DFT results

With DD-r²SCANH, we obtain for a neutral Sr vacancy in Sr2ZrTiO6 [C2/m] (30-atom cell) a theoretical energy separation between the highest filled and lowest empty states of 0.000 eV, a total spin magnetic moment of the cell of 2 μ_B and a largest on-site spin moment of 0.577 μ_B.

With PBEsol, we obtain for Sn5Ge7 [Cm] a D(E) averaged from about 0.4 eV below to about 0.4 eV above EF of 0.106 states/eV per atom, a Voigt–Reuss–Hill shear modulus of 32.12 GPa, a Hill-averaged Young's modulus of 80.53 GPa, a Poisson's ratio (Voigt–Reuss–Hill average) of 0.254 and a calculated Vickers hardness (empirical relation) of 4.850 GPa.